Computed values

tetragonal FeCoSe₂ [P4̄m2, no. 115] by rev-vdW-DF2 → density 6.323 g/cm³, mean distance to the nearest neighbour 2.297 Å, lattice constant a 3.645 Å, lattice constant c 5.392 Å, mean distance from the Co site to its 8 nearest neighbours 2.437 Å